When the gas-phase reaction NH2CH2CH2NH2 → CH2CH2NH2 + NH2 is calculated with a collision-limit estimate on CCSD(T)//PBE0-D3(BJ) with Lindemann falloff (remark: not checked against measurements), the log10 of an upper bound on the rate constant in s⁻¹ (300 °C, in 100 Pa of N2) is -13.4.
When the gas-phase reaction BH2N(C(CH3)(NCH(CH3)2))(CH(CH3)2) → CH3CH(CH3)NC(CH3)NC(CH3)CH3 + BH3 is calculated with transition-state theory on ωB97M-V//PBE0-D3(BJ) with Lindemann falloff (remark: this method missed its lab check on main-group rates; the saddle lies below the separated products), the log10 of an upper bound on the rate constant in s⁻¹ (300 °C, in 100 Pa of N2) is -3.0.